Calculated properties

compound	space group	case	theory	remark	¹⁷⁷Hf isotropic hyperfine parameter a<sub>iso</sub> [MHz]	¹⁷⁷Hf dipolar HFC A<sub>dip</sub> (A∥ = A<sub>iso</sub> + 2A_dip) [MHz]
monoclinic HfO<sub>2</sub>	P2<sub>1</sub>/c	Sn atom occupying a Hf lattice site complexed with a La atom occupying a Hf lattice site, charge 0, spin 1/2, about C1 symmetry, nucleus: Hf with 7 O at 2.03 to 2.21 Å, 2.18 Å from the atom with the most spin	PBEsol on HSE06 geometries	the isotropic part lacks core polarization	-8.76	-0.41